Calculated properties

InPd (space group Pm-3m, cubic) (+0.75% uniaxial strain along [111]) was studied in WC, where its density of electronic states g(E) within roughly 0.2 eV on either side of the Fermi level equals 0.366 states/eV per atom and its mean magnitude of the group velocity on the Fermi surface equals 9.599 10⁵ m/s.